Computed values

r²SCAN predicts that TiTb₂O₅ (Pnma) has a max. phonon frequency of 883 cm⁻¹, a maximum ωLO(Γ) of 883 cm⁻¹, an average phonon frequency ⟨ω⟩ of 349 cm⁻¹, a Debye temperature from the mean phonon frequency of 669 K, a max. phononic bandgap width of 55 cm⁻¹ and a zero-point vibrational energy of 64.9 meV per atom. r²SCAN gives Pb₂GeSe₄O₁₂ (P2₁/c) a max. phonon frequency of 833 cm⁻¹, an average phonon frequency ⟨ω⟩ of 348 cm⁻¹, a Debye temperature from the mean phonon frequency of 667 K, a max. phononic bandgap width of 41 cm⁻¹, a zero-point vibrational energy of 64.7 meV per atom and a specific heat capacity at constant volume cV (T = 298 K) of 0.365 J/g·K. r²SCAN gives Zn₄CsAs₃ (P4/mmm) (remark: may be too low, without LO-TO splitting) a max. phonon frequency of 235 cm⁻¹. r²SCAN gives Al₁₅YEr₄ (R-3m) a max. phonon frequency of 316 cm⁻¹, an average phonon frequency ⟨ω⟩ of 212 cm⁻¹, a Debye temperature from the mean phonon frequency of 407 K, a max. phononic bandgap width of 0 cm⁻¹, a zero-point vibrational energy of 39.5 meV per atom and a specific heat capacity at constant volume cV (T = 298 K) of 0.390 J/g·K. r²SCAN gives LiLa2ReO6 (P21/c) a max. phonon frequency of 726 cm⁻¹, an average phonon frequency ⟨ω⟩ of 313 cm⁻¹, a Debye temperature from the mean phonon frequency of 600 K, a max. phononic bandgap width of 14 cm⁻¹, a zero-point vibrational energy of 58.1 meV per atom and a specific heat capacity at constant volume cV (T = 298 K) of 0.355 J/g·K. r²SCAN predicts that ZnLaF₅ (C2/c) has a max. phonon frequency of 581 cm⁻¹, a maximum ωLO(Γ) of 581 cm⁻¹, an average phonon frequency ⟨ω⟩ of 223 cm⁻¹, a Debye temperature from the mean phonon frequency of 428 K, a max. phononic bandgap width of 9 cm⁻¹ and a zero-point vibrational energy of 41.5 meV per atom. r²SCAN+U predicts that SmMnSe₂O₆Cl (P-1) has a max. phonon frequency of 861 cm⁻¹, an average phonon frequency ⟨ω⟩ of 322 cm⁻¹, a Debye temperature from the mean phonon frequency of 618 K, a max. phononic bandgap width of 142 cm⁻¹, a zero-point vibrational energy of 59.9 meV per atom and a specific heat capacity at constant volume cV (T = 298 K) of 0.439 J/g·K. r²SCAN predicts that PtMgSr₃O₆ (R-3c) has a max. phonon frequency of 659 cm⁻¹, a maximum ωLO(Γ) of 659 cm⁻¹, an average phonon frequency ⟨ω⟩ of 305 cm⁻¹, a Debye temperature from the mean phonon frequency of 585 K, a max. phononic bandgap width of 72 cm⁻¹ and a zero-point vibrational energy of 56.7 meV per atom.